Calculated properties

| formula | symmetry | functional | volume [Å³ per atom] |
|---|---|---|---|
| NbW | Cmmm | vdW-DF3-opt2 | 16.6 |